Simulation summary

crystal, space group, case, functional, result
HfNbS₄, C2/m, -, r2SCAN+D3(BJ), average Nb-site bond length (6 nearest neighbors) 2.485 Å
Sc₆Ru₄FeCo, P4/mmm, +2% [100] uniaxial strain, CHGNet 0.3.0 (machine-learned potential), volume per atom 16.3 Å³/atom